Within r2SCAN+rVV10, a single hafnium adatom at an A-type step, with its square microfacet, on Os(0001) (remark: this method missed its lab check on barriers; the program warned about an electronic state) is found to have an interlayer hopping barrier Ea, upper step edge → lower terrace of 0.817 eV and an energy barrier for an adatom at the upper step edge to descend by exchange with a step-edge atom of 0.967 eV.
an V self-adatom at a close-packed step on V(110) was studied in r2SCAN+rVV10 (remark: this method missed its lab check on barriers; functionals disagree on its spin), where its interlayer hopping barrier Ea, upper step edge → lower terrace equals 1.415 eV and its energy barrier for an adatom at the upper step edge to descend by exchange with a step-edge atom equals 0.454 eV.